Simulation summary

| Crystal | Symmetry | System | Method | Remark | Highest zone-center phonon [cm-1] |
|---|---|---|---|---|---|
| VLiNaKS4 | I-4 | lattice fixed to that of KNaLiVSe4 | r2SCAN | without LO-TO splitting | 452 |
| Sn2ZnMo3V6 | Immm | lattice fixed to that of V6Mo3Al2Zn | r2SCAN | without LO-TO splitting | 304 |